Crystal	Case	Theory	Remark	Result
hydrogenated a-SiCN containing 39 atom % H (Si₃₆N₂₂C₂₈H₅₄ supercell)	one He atom	transition-state theory on PBE0-D3(BJ) on r2SCAN+rVV10 geometries	not checked against measurements; the glass is a bond-switching model; uncertain by an order of magnitude or more; a real film may be far more permeable	decadic logarithm of the gas permeability coefficient in mol/(m s Pa), low-concentration limit, 25 °C, median of 5 model cells -14.6; decadic logarithm of the gas permeability coefficient in mol/(m s Pa), low-concentration limit, 200 °C, median of 5 model cells -14.0; decadic logarithm of the gas permeability coefficient in mol/(m s Pa), low-concentration limit, 400 °C, median of 5 model cells -13.6
amorphous silicon oxycarbide with 9% C and no H (modelled as Si42C10O64)	one NH3 molecule	transition-state theory on PBE0-D3(BJ) on r2SCAN+rVV10 geometries	not checked against measurements; the glass is a bond-switching model; may hold only below about 10^-3 Pa; for the intact gas, which may also react with the glass; uncertain by an order of magnitude or more; a real film may be far more permeable; in some cells a lower path may be missing	decadic logarithm of the gas permeability coefficient in mol/(m s Pa), low-concentration limit, 25 °C, median of 5 model cells -21.1
H-containing amorphous SiOCN (11 at.% H, simulated as Si₄₀O₄₀N₁₈C₁₀H₁₄)	one Ne atom, at one cell's bottleneck, in a ring of 9 Si, 1 C, 3 N and 5 O atoms, centred 2.07 Å from the nearest atom of the undisturbed glass, closest contact Ne to H 2.28 Å	transition-state theory on r2SCAN+rVV10	not checked against measurements; the glass is a bond-switching model; uncertain by an order of magnitude or more; a real film may be far more permeable	log_10 of the 25 °C dilute-gas permeability through that cell, expressed in mol s⁻¹ m⁻¹ Pa⁻¹ -19.8; log_10 of the 200 °C dilute-gas permeability through that cell, expressed in mol s⁻¹ m⁻¹ Pa⁻¹ -17.5; log_10 of the 400 °C dilute-gas permeability through that cell, expressed in mol s⁻¹ m⁻¹ Pa⁻¹ -16.3
Si₃₂C₁₆O₄₈H₃₂ supercell representing OSG (SiCOH) with one CH₂ bridge per three oxygen bridges	one H2 molecule, at one cell's bottleneck, in a ring of 9 Si, 3 C and 6 O atoms, centred 1.06 Å from the nearest atom of the undisturbed glass, closest contact H to H 1.94 Å	transition-state theory on r2SCAN+rVV10	not checked against measurements; the glass is a bond-switching model; uncertain by an order of magnitude or more; a real film may be far more permeable	log_10 of the 25 °C dilute-gas permeability through that cell, expressed in mol s⁻¹ m⁻¹ Pa⁻¹ -22.2; log_10 of the 200 °C dilute-gas permeability through that cell, expressed in mol s⁻¹ m⁻¹ Pa⁻¹ -18.8; log_10 of the 400 °C dilute-gas permeability through that cell, expressed in mol s⁻¹ m⁻¹ Pa⁻¹ -17.1
TiO₂ in non-crystalline form	one Ar atom	transition-state theory on rev-vdW-DF2 on r2SCAN+rVV10 geometries	not checked against measurements; a learned potential made the glass; uncertain by an order of magnitude or more; a real film may be far more permeable; in some cells the gas only turns or shifts at the saddle, or the barrier is only a lower bound for its path, or a lower path may be missing, or what the saddle joins is unconfirmed, or the top is approximate, as no saddle converged	decadic logarithm of the gas permeability coefficient in mol/(m s Pa), low-concentration limit, 25 °C, median of 5 model cells -83.6; decadic logarithm of the gas permeability coefficient in mol/(m s Pa), low-concentration limit, 200 °C, median of 5 model cells -57.9; decadic logarithm of the gas permeability coefficient in mol/(m s Pa), low-concentration limit, 400 °C, median of 5 model cells -44.9
hydrogenated a-SiC containing 42 atom % H (Si₄₀C₄₄H₆₀ supercell)	one H2O molecule	transition-state theory on rev-vdW-DF2 on r2SCAN+rVV10 geometries	not checked against measurements; the glass is a bond-switching model; uncertain by an order of magnitude or more; a real film may be far more permeable; in some cells a lower path may be missing, or what the saddle joins is unconfirmed, or the barrier is only a lower bound for its path	decadic logarithm of the gas permeability coefficient in mol/(m s Pa), low-concentration limit, 200 °C, median of 5 model cells -27.8; decadic logarithm of the gas permeability coefficient in mol/(m s Pa), low-concentration limit, 400 °C, median of 5 model cells -24.1
compacted amorphous SiO₂	one Ar atom, at one cell's bottleneck, in a ring of 7 Si and 7 O atoms, centred 1.83 Å from the nearest atom of the undisturbed glass, closest contact Ar to O 2.43 Å	transition-state theory on r2SCAN+rVV10	not checked against measurements; the glass is a bond-switching model; uncertain by an order of magnitude or more; a real film may be far more permeable	log_10 of the 25 °C dilute-gas permeability through that cell, expressed in mol s⁻¹ m⁻¹ Pa⁻¹ -66.1; log_10 of the 200 °C dilute-gas permeability through that cell, expressed in mol s⁻¹ m⁻¹ Pa⁻¹ -47.0; log_10 of the 400 °C dilute-gas permeability through that cell, expressed in mol s⁻¹ m⁻¹ Pa⁻¹ -37.3; log_10 of the 900 °C dilute-gas permeability through that cell, expressed in mol s⁻¹ m⁻¹ Pa⁻¹ -27.5
Si₄O₅N₂ in non-crystalline form	one HCl molecule, at one cell's bottleneck, in a ring of 7 Si, 3 N and 4 O atoms, centred 2.14 Å from the nearest atom of the undisturbed glass, closest contact H to O 1.55 Å	transition-state theory on r2SCAN+rVV10	not checked against measurements; a learned potential made the glass; for the intact gas, which may also react with the glass; a lower path may be missing; the top is approximate, as no saddle converged; uncertain by an order of magnitude or more; a real film may be far more permeable	log_10 of the 25 °C dilute-gas permeability through that cell, expressed in mol s⁻¹ m⁻¹ Pa⁻¹ -63.0; log_10 of the 200 °C dilute-gas permeability through that cell, expressed in mol s⁻¹ m⁻¹ Pa⁻¹ -45.6; log_10 of the 400 °C dilute-gas permeability through that cell, expressed in mol s⁻¹ m⁻¹ Pa⁻¹ -36.7; log_10 of the 900 °C dilute-gas permeability through that cell, expressed in mol s⁻¹ m⁻¹ Pa⁻¹ -27.7
non-crystalline SiO₂ with 1 mol of OH per 6 mol of Si (simulation cell Si₃₆O₇₅H₆)	one Kr atom	transition-state theory on r2SCAN+rVV10	not checked against measurements; the glass is a bond-switching model; may hold only below about 10^5 Pa; uncertain by an order of magnitude or more; a real film may be far more permeable	decadic logarithm of the gas permeability coefficient in mol/(m s Pa), low-concentration limit, 25 °C, median of 5 model cells -37.3
BPSG dielectric containing three boron and two phosphorus atoms per 14 silicon atoms (represented by Si₂₈B₆P₄O₇₅)	one H2O molecule	transition-state theory on r2SCAN on r2SCAN+rVV10 geometries	not checked against measurements; the glass is a bond-switching model; uncertain by an order of magnitude or more; a real film may be far more permeable; in some cells a lower path may be missing	decadic logarithm of the gas permeability coefficient in mol/(m s Pa), low-concentration limit, 200 °C, median of 5 model cells -18.7; decadic logarithm of the gas permeability coefficient in mol/(m s Pa), low-concentration limit, 400 °C, median of 5 model cells -17.8; decadic logarithm of the gas permeability coefficient in mol/(m s Pa), low-concentration limit, 900 °C, median of 5 model cells -16.7
hydrogenated amorphous silicon (a-Si:H) containing 10% hydrogen (H₁₂Si₁₀₈ supercell)	one Ar atom	transition-state theory on rev-vdW-DF2 on r2SCAN+rVV10 geometries	not checked against measurements; a learned potential made the glass; uncertain by an order of magnitude or more; a real film may be far more permeable	decadic logarithm of the gas permeability coefficient in mol/(m s Pa), low-concentration limit, 25 °C, median of 5 model cells -79.2; decadic logarithm of the gas permeability coefficient in mol/(m s Pa), low-concentration limit, 200 °C, median of 5 model cells -55.2; decadic logarithm of the gas permeability coefficient in mol/(m s Pa), low-concentration limit, 400 °C, median of 5 model cells -43.1
hydrogenated amorphous silicon nitride (SiN:H) with 20% H (modelled as Si44N62H26)	one NH3 molecule	transition-state theory on PBE0-D3(BJ) on r2SCAN+rVV10 geometries	not checked against measurements; the glass is a bond-switching model; for the intact gas, which may also react with the glass; uncertain by an order of magnitude or more; a real film may be far more permeable; in some cells a lower path may be missing	decadic logarithm of the gas permeability coefficient in mol/(m s Pa), low-concentration limit, 200 °C, median of 5 model cells -34.2; decadic logarithm of the gas permeability coefficient in mol/(m s Pa), low-concentration limit, 400 °C, median of 5 model cells -29.0
FSG (SiOF) with 7 at.% F (modeled as Si₃₆F₈O₆₈)	one Kr atom	transition-state theory on r2SCAN+rVV10	not checked against measurements; the glass is a bond-switching model; may hold only below about 10^5 Pa; uncertain by an order of magnitude or more; a real film may be far more permeable	decadic logarithm of the gas permeability coefficient in mol/(m s Pa), low-concentration limit, 25 °C, median of 5 model cells -30.1
a-C:H with a hydrogen content of 36 at.% (simulation cell C₉₆H₅₄)	one He atom, at one cell's bottleneck, centred 1.75 Å from the nearest atom of the undisturbed glass, closest contact He to H 1.84 Å	transition-state theory on r2SCAN+rVV10	not checked against measurements; the glass is a bond-switching model; uncertain by an order of magnitude or more; a real film may be far more permeable	log_10 of the 25 °C dilute-gas permeability through that cell, expressed in mol s⁻¹ m⁻¹ Pa⁻¹ -17.0; log_10 of the 200 °C dilute-gas permeability through that cell, expressed in mol s⁻¹ m⁻¹ Pa⁻¹ -15.4; log_10 of the 400 °C dilute-gas permeability through that cell, expressed in mol s⁻¹ m⁻¹ Pa⁻¹ -14.5
p-OSG (SiCOH) with 2 CH3 per 3 Si (cell composition Si₂₇C₁₈O₄₅H₅₄)	one HF molecule	transition-state theory on PBE0-D3(BJ) on r2SCAN+rVV10 geometries	not checked against measurements; the glass is a bond-switching model; may hold only below about 10^4 Pa; uncertain by an order of magnitude or more; a real film may be far more permeable; in some cells the top is approximate, as no saddle converged, or a lower path may be missing, or one of the path's saddles is unconfirmed, so the barrier may be too low	decadic logarithm of the gas permeability coefficient in mol/(m s Pa), low-concentration limit, 25 °C, median of 5 model cells -11.1
Al₂O₃ in non-crystalline form	one H2O molecule	transition-state theory on r2SCAN+rVV10	not checked against measurements; a learned potential made the glass; for the intact gas, which may also react with the glass; may be too low, as a cell with no path isn't counted; uncertain by an order of magnitude or more; a real film may be far more permeable; in some cells the gas reacts beyond the saddle, or a lower path may be missing	log10 of the permeability in mol/(m s Pa) (dilute gas, 200 °C, median from one cell) -38.6; log10 of the permeability in mol/(m s Pa) (dilute gas, 400 °C, median from one cell) -32.0
organosilicate glass (SiCOH) with one methyl group to each Si (modelled as Si22C22O33H66)	one Xe atom	transition-state theory on rev-vdW-DF2 on r2SCAN+rVV10 geometries	not checked against measurements; the glass is a bond-switching model; uncertain by an order of magnitude or more; a real film may be far more permeable; in some cells what the saddle joins is unconfirmed, or the barrier is only a lower bound for its path, or one of the path's saddles is unconfirmed, so the barrier may be too low, or a lower path may be missing, or the top is approximate, as no saddle converged	decadic logarithm of the gas permeability coefficient in mol/(m s Pa), low-concentration limit, 25 °C, median of 5 model cells -23.0; decadic logarithm of the gas permeability coefficient in mol/(m s Pa), low-concentration limit, 200 °C, median of 5 model cells -19.7; decadic logarithm of the gas permeability coefficient in mol/(m s Pa), low-concentration limit, 400 °C, median of 5 model cells -18.0
organosilicate glass (SiCOH) with one methyl group to three Si (modelled as Si30C10O55H30)	one triplet O2 molecule	transition-state theory on rev-vdW-DF2 on r2SCAN+rVV10 geometries	not checked against measurements; the glass is a bond-switching model; the search can miss sites where the gas takes an electron or reacts; uncertain by an order of magnitude or more; a real film may be far more permeable; in some cells what the saddle joins is unconfirmed, or the top is approximate, as no saddle converged	decadic logarithm of the gas permeability coefficient in mol/(m s Pa), low-concentration limit, 25 °C, median of 5 model cells -21.4; decadic logarithm of the gas permeability coefficient in mol/(m s Pa), low-concentration limit, 200 °C, median of 5 model cells -18.9; decadic logarithm of the gas permeability coefficient in mol/(m s Pa), low-concentration limit, 400 °C, median of 5 model cells -17.5
P-doped amorphous SiO2 (PSG) with eight Si atoms for every P atom (simulation cell Si₃₂P₄O₇₄)	one HF molecule	transition-state theory on PBE0-D3(BJ) on r2SCAN+rVV10 geometries	not checked against measurements; the glass is a bond-switching model; may hold only below about 10^-1 Pa; uncertain by an order of magnitude or more; a real film may be far more permeable; in some cells a lower path may be missing	decadic logarithm of the gas permeability coefficient in mol/(m s Pa), low-concentration limit, 25 °C, median of 5 model cells -17.4
amorphous Al2SiO5	one H2 molecule, at one cell's bottleneck, in a ring of 3 Al, 3 Si and 6 O atoms, centred 1.74 Å from the nearest atom of the undisturbed glass, closest contact H to O 2.06 Å	transition-state theory on r2SCAN+rVV10	not checked against measurements; a learned potential made the glass; uncertain by an order of magnitude or more; a real film may be far more permeable	log_10 of the 25 °C dilute-gas permeability through that cell, expressed in mol s⁻¹ m⁻¹ Pa⁻¹ -29.9; log_10 of the 200 °C dilute-gas permeability through that cell, expressed in mol s⁻¹ m⁻¹ Pa⁻¹ -23.8; log_10 of the 400 °C dilute-gas permeability through that cell, expressed in mol s⁻¹ m⁻¹ Pa⁻¹ -20.7; log_10 of the 900 °C dilute-gas permeability through that cell, expressed in mol s⁻¹ m⁻¹ Pa⁻¹ -17.5
BSG dielectric containing four boron atoms per 15 silicon atoms (represented by Si₃₀B₈O₇₂)	one H2 molecule	transition-state theory on PBE0-D3(BJ) on r2SCAN+rVV10 geometries	not checked against measurements; the glass is a bond-switching model; uncertain by an order of magnitude or more; a real film may be far more permeable; in some cells one of the path's saddles is unconfirmed, so the barrier may be too low	decadic logarithm of the gas permeability coefficient in mol/(m s Pa), low-concentration limit, 25 °C, median of 5 model cells -20.1; decadic logarithm of the gas permeability coefficient in mol/(m s Pa), low-concentration limit, 200 °C, median of 5 model cells -17.5; decadic logarithm of the gas permeability coefficient in mol/(m s Pa), low-concentration limit, 400 °C, median of 5 model cells -16.1; decadic logarithm of the gas permeability coefficient in mol/(m s Pa), low-concentration limit, 900 °C, median of 5 model cells -14.6
Nb₂O₅ in non-crystalline form	one Ne atom, at one cell's bottleneck, in a ring of 5 Nb and 5 O atoms, centred 2.02 Å from the nearest atom of the undisturbed glass, closest contact Ne to O 2.32 Å	transition-state theory on r2SCAN+rVV10	not checked against measurements; a learned potential made the glass; the top is approximate, as no saddle converged; uncertain by an order of magnitude or more; a real film may be far more permeable	log_10 of the 25 °C dilute-gas permeability through that cell, expressed in mol s⁻¹ m⁻¹ Pa⁻¹ -31.8; log_10 of the 200 °C dilute-gas permeability through that cell, expressed in mol s⁻¹ m⁻¹ Pa⁻¹ -25.3; log_10 of the 400 °C dilute-gas permeability through that cell, expressed in mol s⁻¹ m⁻¹ Pa⁻¹ -21.9